DFT results

In5Ga3S8 in Cm by rev-vdW-DF2 → Ga–neighbour distance averaged over the 4 closest atoms 2.436 Å, In–neighbour distance averaged over the 4 closest atoms 2.578 Å
InGa2Se3 in C2/m by HSE06+D3 → Ga–neighbour distance averaged over the 4 closest atoms 2.489 Å